{"compound": "AcOBr", "space_group": "P4/nmm", "method": "DFT (r2SCAN)", "static dielectric constant": 13}
{"compound": "CrB-type ScSi", "system": "at 300 kelvin", "method": "DFT (r2SCAN)", "wavenumber below which vibrational modes carry 50% of the heat current [cm^-1]": 136, "wavenumber below which vibrational modes carry 90% of the heat current [cm^-1]": 219}